crystal  case  method  remark  result
cubic In2O3 (space group Ia-3) in which Ta replaces 1.56% of the In atoms (4.8×10²⁰ cm⁻³)  periodic array of neutral dopants, site beside 6 O, at the undoped r2SCAN lattice, site symmetry 2, no spin-orbit coupling  LAK on r²SCAN geometries  the same calculation in HSE06 missed its lab check; another form is close in energy, and other methods may prefer it  computed ΔEg (undoped host, same electron density, jellium background) -0.005 eV; blue shift of the absorption edge of the undoped host at the same electron concentration in jellium 1.180 eV; optical effective mass for the same electron doping modelled by a uniform neutralising background instead of dopants 0.392 m_0; unscreened ωp of the jellium-compensated pristine host at equal electron concentration 1.83 eV
GaAlAs2 (P-4m2) with Zn on 12.5% of the Ga sites (1.4×10²¹ cm⁻³)  ordered alloy, periodic array of neutral dopants, at the undoped r2SCAN lattice, no spin-orbit coupling  TASK on r²SCAN geometries  the same calculation in HSE06 missed its lab check  computed band gap change of the undoped host at the same hole concentration in a jellium background 0.029 eV; hole optical effective mass (undoped host, same hole concentration, jellium background) 0.507 m_0; bare plasma frequency ωp of the pristine host at equal hole density in a uniform neutralising background 1.93 eV
heavily doped InGaZnO4 (R3m) in which 1.4×10²¹ germanium atoms per cm³ replace 11.1% of the zinc atoms  crystal with Ga and Zn in separate layers, periodic array of neutral dopants, at the undoped r2SCAN lattice, site symmetry m, no spin-orbit coupling  TASK on r²SCAN geometries  the same calculation in HSE06 missed its lab check  computed ΔEg (undoped host, same electron density, jellium background) -0.064 eV; blue shift of the absorption edge of the undoped host at the same electron concentration in jellium 1.755 eV; optical effective mass for the same electron doping modelled by a uniform neutralising background instead of dopants 0.624 m_0; unscreened ωp of the jellium-compensated pristine host at equal electron concentration 2.45 eV
P-substituted ZnSe (F-43m, 3.12% P occupancy on the Se site, 6.9×10²⁰ cm⁻³)  periodic array of neutral dopants, at the undoped r2SCAN lattice, no spin-orbit coupling  LAK on r²SCAN geometries  the same calculation in HSE06 missed its lab check  computed band gap change of the undoped host at the same hole concentration in a jellium background 0.013 eV; optical gap widening in a charged cell of the undoped host with as many holes and a uniform negative background 0.282 eV; hole optical effective mass (undoped host, same hole concentration, jellium background) 0.721 m_0; bare plasma frequency ωp of the pristine host at equal hole density in a uniform neutralising background 1.15 eV
bromine-doped cubic ZnS (space group F-43m), 1.56% S-site substitution, 4.0×10²⁰ cm⁻³  periodic array of neutral dopants, at the undoped r2SCAN lattice, no spin-orbit coupling  LAK on r²SCAN geometries  the same calculation in HSE06 missed its lab check  computed ΔEg (undoped host, same electron density, jellium background) -0.001 eV; blue shift of the absorption edge of the undoped host at the same electron concentration in jellium 0.741 eV; optical effective mass for the same electron doping modelled by a uniform neutralising background instead of dopants 0.375 m_0; unscreened ωp of the jellium-compensated pristine host at equal electron concentration 1.21 eV
α-Ga2O3 (R-3c) with Sn/(Sn+Ga) = 3.12% (1.3×10²¹ cm⁻³)  periodic array of neutral dopants, at the undoped r2SCAN lattice, no spin-orbit coupling  r2SCAN meta-GGA  the same calculation in HSE06 missed its lab check  computed ΔEg (undoped host, same electron density, jellium background) -0.018 eV; optical effective mass for the same electron doping modelled by a uniform neutralising background instead of dopants 0.437 m_0; unscreened ωp of the jellium-compensated pristine host at equal electron concentration 2.02 eV
heavily doped InGaZnO4 (R3m) in which 1.4×10²¹ lutetium atoms per cm³ replace 11.1% of the zinc atoms  crystal with Ga and Zn in separate layers, periodic array of neutral dopants, at the undoped r2SCAN lattice, no spin-orbit coupling  LAK on r²SCAN geometries  the same calculation in HSE06 missed its lab check  computed ΔEg (undoped host, same electron density, jellium background) 0.017 eV; blue shift of the absorption edge of the undoped host at the same electron concentration in jellium 1.343 eV; optical effective mass for the same electron doping modelled by a uniform neutralising background instead of dopants 0.465 m_0; unscreened ωp of the jellium-compensated pristine host at equal electron concentration 2.01 eV
InAlP2 (P-4m2) with 3.12% of the P sites occupied by C (6.8×10²⁰ cm⁻³)  ordered alloy, periodic array of neutral dopants, at the undoped r2SCAN lattice, no spin-orbit coupling  r2SCAN meta-GGA  the same calculation in HSE06 missed its lab check  computed band gap change of the undoped host at the same hole concentration in a jellium background 0.028 eV; hole optical effective mass (undoped host, same hole concentration, jellium background) 0.666 m_0; bare plasma frequency ωp of the pristine host at equal hole density in a uniform neutralising background 1.19 eV
Sn-substituted GaSb (F-43m, 3.12% Sn occupancy on the Sb site, 5.5×10²⁰ cm⁻³)  periodic array of neutral dopants, at the undoped r2SCAN+rVV10 lattice, no spin-orbit coupling  TASK on r²SCAN geometries  the same calculation in HSE06 missed its lab check  computed band gap change of the undoped host at the same hole concentration in a jellium background 0.001 eV; optical gap widening in a charged cell of the undoped host with as many holes and a uniform negative background 0.505 eV; hole optical effective mass (undoped host, same hole concentration, jellium background) 0.307 m_0; bare plasma frequency ωp of the pristine host at equal hole density in a uniform neutralising background 1.57 eV
Mg-doped AlP (F-43m, 6.25% of Al sites substituted, 1.5×10²¹ cm⁻³)  periodic array of neutral dopants, at the undoped r2SCAN lattice, no spin-orbit coupling  r2SCAN meta-GGA  the same calculation in HSE06 missed its lab check  computed band gap change of the undoped host at the same hole concentration in a jellium background 0.053 eV; hole optical effective mass (undoped host, same hole concentration, jellium background) 0.672 m_0; bare plasma frequency ωp of the pristine host at equal hole density in a uniform neutralising background 1.77 eV
BP (F-43m) with Be on 6.25% of the B sites (2.7×10²¹ cm⁻³)  periodic array of neutral dopants, at the undoped r2SCAN lattice, no spin-orbit coupling  HSE06 on r²SCAN geometries  this method missed its lab check  computed band gap change of the undoped host at the same hole concentration in a jellium background -0.044 eV; hole optical effective mass (undoped host, same hole concentration, jellium background) 0.434 m_0; bare plasma frequency ωp of the pristine host at equal hole density in a uniform neutralising background 2.92 eV
Te-substituted BP (F-43m, 1.56% Te occupancy on the P site, 6.7×10²⁰ cm⁻³)  periodic array of neutral dopants, at the undoped r2SCAN lattice, no spin-orbit coupling  TASK on r²SCAN geometries  the same calculation in HSE06 missed its lab check  computed ΔEg (undoped host, same electron density, jellium background) -0.010 eV; optical effective mass for the same electron doping modelled by a uniform neutralising background instead of dopants 0.352 m_0; unscreened ωp of the jellium-compensated pristine host at equal electron concentration 1.62 eV
InSb (F-43m) with Si on 6.25% of the In sites (9.0×10²⁰ cm⁻³)  periodic array of neutral dopants, at the undoped r2SCAN+rVV10 lattice, no spin-orbit coupling  TASK on r²SCAN geometries  the same calculation in HSE06 missed its lab check  computed ΔEg (undoped host, same electron density, jellium background) -0.018 eV